DFT results

formula & space group & case & method & remark & result \\
\hline
m-zirconium oxide & - & Ga_{Zr}-Ta_{Zr}, charge -1, spin 1/2, about C1 symmetry, nucleus: O with 1 Ta at 2.02 Å and 2 Zr at 2.11 to 2.15 Å, 2.02 Å from the atom with the most spin & r2SCAN on HSE06 geometries & - & electric quadrupole interaction constant eQV_zz/h of O-17 -1.36 MHz; Voronoi atomic spin population ρ 0.023 electrons \\
quartz (silicon dioxide) & P3221, no. 154 & Hf_{Si}-S_{O}, charge -1, spin 1/2, about C1 symmetry, nucleus: O with 2 Si at 1.61 to 1.62 Å, 3.39 Å from the atom with the most spin & r2SCAN on HSE06 geometries & this charge is never the stable one & electric quadrupole interaction constant eQV_zz/h of O-17 -5.15 MHz; Voronoi atomic spin population ρ 0.028 electrons \\
alpha-aluminium oxide & - & C_{Al}-v_{Al}, charge +1, spin 3/2, about C1 symmetry, nucleus: O with 4 Al at 1.87 to 2.01 Å, 10.32 Å from the atom with the most spin & r2SCAN on HSE06 geometries & a state with opposed spins is lower; the ground state is unsure & electric quadrupole interaction constant eQV_zz/h of O-17 3.09 MHz; Voronoi atomic spin population ρ 0.137 electrons \\
monoclinic gallia & - & Hf_{Ga}-Mg_{Ga}, charge +1, spin 1/2, on the Ga site with 6 O at a mean 2.00 Å and the Ga site with 6 O at a mean 2.00 Å, about C1 symmetry, nucleus: O with 2 Ga at 1.92 to 2.09 Å and 1 Mg at 2.12 Å, with the most spin & r2SCAN on HSE06 geometries & - & electric quadrupole interaction constant eQV_zz/h of O-17 -10.9 MHz; Voronoi atomic spin population ρ 0.725 electrons \\
ordered Hf0.5Zr0.5O2 & Pc, no. 7 & Sc_{Hf}-Sr_{Hf}, polar orthorhombic phase, Hf and Zr in alternate (001) planes, charge 0, spin 1/2, about C1 symmetry, nucleus: O with 2 Hf at 2.04 to 2.13 Å and 1 Zr at 2.16 Å, 4.56 Å from the atom with the most spin & r2SCAN on HSE06 geometries & a lower, rearranged state exists & electric quadrupole interaction constant eQV_zz/h of O-17 1.25 MHz; Voronoi atomic spin population ρ 0.023 electrons \\
monoclinic hafnium dioxide & - & F_{O}-Mg_{Hf}, charge 0, spin 1/2, on the O site with 3 Hf at a mean 2.08 Å, about C1 symmetry, nucleus: O with 2 Hf at 2.00 to 2.01 Å and 1 Mg at 2.13 Å, 2.72 Å from the atom with the most spin & r2SCAN on HSE06 geometries & this charge is never the stable one & electric quadrupole interaction constant eQV_zz/h of O-17 1.36 MHz; Voronoi atomic spin population ρ 0.061 electrons \\
InGaZnO4 & P2/m & Li on Zn's site next to interstitial F, Ga and Zn ordered in rows, charge -1, spin 1/2, about C1 symmetry, nucleus: O with 1 Ga at 1.86 Å and 2 Zn at 1.98 to 2.03 Å, 2.31 Å from the atom with the most spin & r2SCAN on HSE06 geometries & - & electric quadrupole interaction constant eQV_zz/h of O-17 3.68 MHz; Voronoi atomic spin population ρ 0.231 electrons \\
zinc(II) oxide (ZnO) & - & Ag_{Zn}-Al_{Zn}, charge +1, spin 1/2, about C1 symmetry, nucleus: O with 3 Zn at 1.97 to 1.99 Å and 1 Ag at 2.12 Å, 2.12 Å from the atom with the most spin & r2SCAN on HSE06 geometries & - & electric quadrupole interaction constant eQV_zz/h of O-17 -3.65 MHz; Voronoi atomic spin population ρ 0.228 electrons \\
tetragonal hafnium orthosilicate (HfSiO4) & I41/amd, no. 141 & F_{O}-P_{Si}, charge +1, spin 1/2, about Cs symmetry, nucleus: O with 1 P at 1.54 Å and 2 Hf at 2.20 to 2.41 Å, 1.54 Å from the atom with the most spin, mean of 2 alike & r2SCAN on HSE06 geometries & this charge is never the stable one & electric quadrupole interaction constant eQV_zz/h of O-17 -5.18 MHz; Voronoi atomic spin population ρ 0.087 electrons \\
alpha-quartz GeO2 & P3121 & N on O's site next to N on O's site, charge +1, spin 1/2, about C1 symmetry, nucleus: O with 2 Ge at 1.72 to 1.75 Å, 3.66 Å from the atom with the most spin & r2SCAN on HSE06 geometries & - & electric quadrupole interaction constant eQV_zz/h of O-17 -7.51 MHz; Voronoi atomic spin population ρ 0.011 electrons \\
zircon (ZrSiO4) & - & v_{O}-v_{O}, charge -1, spin 1/2, about C2 symmetry, nucleus: O with 1 Si at 1.62 Å and 2 Zr at 2.12 to 2.32 Å, 2.32 Å from the atom with the most spin, mean of 2 alike & r2SCAN on HSE06 geometries & this charge is never the stable one & electric quadrupole interaction constant eQV_zz/h of O-17 -2.64 MHz; Voronoi atomic spin population ρ 0.016 electrons \\
cubic indium sesquioxide & - & Al_{In}-Mo_{In}, charge +1, spin 1, on the In site with 6 O at a mean 2.18 Å and the In site with 6 O at a mean 2.19 Å, about C1 symmetry, nucleus: O with 1 Mo at 2.01 Å, 1 Al at 2.15 Å and 2 In at 2.25 to 2.28 Å, 2.01 Å from the atom with the most spin & r2SCAN on HSE06 geometries & the sign means little, as η is near 1 & electric quadrupole interaction constant eQV_zz/h of O-17 -2.64 MHz \\
cubic yttrium(III) oxide & - & v_{O}-v_{Y}, charge 0, spin 1/2, on the Y site with 6 O at a mean 2.28 Å, about C1 symmetry, nucleus: O with 3 Y at 2.12 to 2.22 Å, 3.28 Å from the atom with the most spin & r2SCAN on HSE06 geometries & this charge is never the stable one; the sign means little, as η is near 1 & electric quadrupole interaction constant eQV_zz/h of O-17 -1.82 MHz \\
magnesia (MgO) & - & F_{O}-Ga_{Mg}, charge +1, spin 1/2, about C4v symmetry, nucleus: O with 6 Mg at 2.07 to 2.14 Å, 3.67 Å from the atom with the most spin, mean of 4 alike & r2SCAN on HSE06 geometries & this charge is never the stable one & electric quadrupole interaction constant eQV_zz/h of O-17 -0.33 MHz; Voronoi atomic spin population ρ 0.003 electrons \\
Si2N2O & Cmc21 & F on O's site next to F on O's site, charge -1, spin 1/2, about Cs symmetry, nucleus: O with 2 Si at 1.63 to 1.64 Å, 3.86 Å from the atom with the most spin, mean of 2 alike & r2SCAN on HSE06 geometries & this charge is never the stable one & electric quadrupole interaction constant eQV_zz/h of O-17 -5.34 MHz; Voronoi atomic spin population ρ 0.002 electrons \\